DFT results

compound  symmetry  case  theory  remark  maximum zone-center phonon frequency (no LO-TO splitting) [cm^-1]
Ga2Al3N5  I4/mmm  +1.2% shear strain between [110] and [001]  r2SCAN  without LO-TO splitting  801
Mg2CoSn  P63/mmc  -1% uniaxial strain along [11-20]  r2SCAN  without LO-TO splitting  293
RbTcF6  Fm-3m, No. 225  +3% (110) biaxial strain  WC  without LO-TO splitting  653
PbSe2  I4/mcm  -0.75% biaxial strain in the (001) plane  GFN1-xTB (tight binding)  without LO-TO splitting  303
BiSbS3  Pmn2_1, No. 31  -  PET-OMAD-S+D3(BJ) (machine-learned potential)  without LO-TO splitting  306
Ca2Zn2Sb2O  P63/mmc  -  PET-OMAD-S (machine-learned potential)  without LO-TO splitting  523
InGa5P5Sb  P3m1, No. 156  -  SevenNet-0 (machine-learned potential)  without LO-TO splitting  336
TeSe2  C2, No. 5  -1% [010] uniaxial strain  rVV10  doubtful: it relaxed to a cell whose proportions differ from the given one's by over 8%; without LO-TO splitting  165